Calculated properties

Within harmonic transition-state theory on r²SCAN+rVV10//rev-vdW-DF2, the reaction NiO(EtCp)* → NiO* + (EtCp)* on Ni(111) (remark: the same calculation in rev-vdW-DF2 missed its lab check on barriers; the saddle has no imaginary mode on a rigid slab; close to its periodic image, so may depend on the cell's size; DFT didn't follow the whole path) is found to have a log10 of the forward rate constant in s⁻¹ at 200 °C of 5.0, a log10 of the forward rate constant in s⁻¹ at 300 °C of 6.2, a log10 of the forward rate constant in s⁻¹ at 400 °C of 7.1 and a 300 °C reverse rate constant per site at unit coverages, log10(k/s⁻¹) of 9.6.

Within DFT (r2SCAN), an O atom (bonded to 2 In and 2 Zn; 3.41 Å from the defect) at interstitial H (charge -1; as a hydroxyl; nearest metals Zn at 2.5 Å, In at 2.7 Å, In at 2.7 Å, Zn at 3.1 Å and In at 3.3 Å) in low-density a-InGaZnO₄ (ρ = 5.24 g/cm³) (remark: not checked against measurements; a learned potential made the glass; it may ionize in a larger cell; metals trap two of the electrons, and in HSE06 such forms are almost never as stable as charge +1; includes a lasting rearrangement of the glass; without the cell's charged background, about 0.2 eV higher per unit of positive charge; with the core hole its sign may differ) is found to have a ΔE_B(O 1s, initial state) with respect to the pristine-film O average of 0.21 eV and an O 1s binding energy shift in the initial-state approximation, relative to the same atom without the defect of -0.14 eV.

Within HISS, interstitial O near the interface of amorphous HfO2 on amorphous InGaZnO4 (1.4 Å into the amorphous InGaZnO4 from interface 1, bonded to 1 O at charge +2, bonded to 1 Ga + 3 Zn at charge -2) (remark: one site in one model; includes a wider rearrangement of the stack; the defect moves or rebonds away from this site; the same calculation in HSE06 missed its lab check) is found to have an effective correlation energy U_eff at charge state 0 of 1.86 eV and an effective correlation energy U_eff at charge state -1 of -0.81 eV.

Within PBEsol + Boltzmann transport with a constant mean free path, YCoAl₂ (space group Cmcm, No. 63) (geometry optimized at the r²SCAN level, axis convention a < c < b) (remark: the same calculation in r2SCAN missed its lab check) is found to have a weak-field ordinary Hall coefficient at 295 K with the magnetic field along the a axis of -3.48 ×10⁻¹⁰ m³/C, a normal Hall coefficient at 295 K (low field along b, negative for n-type conduction) of 0.940 ×10⁻¹⁰ m³/C, a R_H (ordinary, B → 0, B ∥ c, T = 295 K, negative if electron-like) of -1.08 ×10⁻¹⁰ m³/C and a direction-averaged ordinary low-field Hall coefficient R_H at 295 K (negative for electrons) of -1.21 ×10⁻¹⁰ m³/C.